Calculated properties

PBE0@PBE run on B2AlN3 (I-4m2), (100) surface, 8.2 Å film finished: calculated direct band gap = 3.649 eV
PBEsol run on RhPt₂ (No. 164), +1.5% biaxial strain in the (0001) plane ({111} of the parent cubic lattice) finished: near-Fermi-level density of states (DOS, window half-width ≈ 0.4 eV) = 1.672 states/eV per atom
PBE run on 1T-titanium diselenide, two-dimensional crystal, number of layers: 2 finished: E_vac − E_F = 5.4 eV
LDA run on HfSeTe (No. 10), two-dimensional crystal, number of layers: 2 finished: E_vac − E_F = 5.2 eV
PBE run on ScHfSi(101̄0) slab (No. 194), 12.1-Å-thick slab finished: near-Fermi-level density of states (DOS, window half-width ≈ 0.2 eV) = 1.007 states/eV per atom
MACE-MPA-0 (machine-learned potential) run on MgCdGa₄O₈ (No. 160) finished: mean atomic volume = 11 A^3/atom
PBEsol run on Mg₄SnPbO₈ (No. 216) (remark: doubtful: it includes the strain energy of another functional's geometry) finished: Mg₂PbO₄–Mg₂SnO₄ mixing energy (Fd3̄m endmembers as reference) = 3.508 meV per atom
PBE run on LiAgTaNbO₆ (No. 5), neutral Nb interstitial, simulation box of 30 atoms finished: total spin moment per cell = 1 μB, highest spin moment of any atom = 0.441 μB
r²SCAN run on Sn (tin) (No. 225), (110) facet, 8.4-Å-thick slab finished: calculated bandgap = 0.0 eV [observed: bulk Sn (α (gray tin), Fd-3m): band gap = 0.0 eV (zero-gap)]
LDA run on Mg₂SnSe₃ (No. 71), Bi on the Sn site, substitution level 1/5 (remark: doubtful) finished: total spin moment per cell = 0.069 μB, highest spin moment of any atom = 0.023 μB
PBE+D3(BJ) run on W₂MoS₄Se₂ (No. 8), two-dimensional crystal, number of layers: 2 (remark: doubtful) finished: EA = 4.5 eV
LDA run on RuIr(112̄0) slab (No. 187), 9.6-Å-thick slab finished: E_vac − E_F = 5.1 eV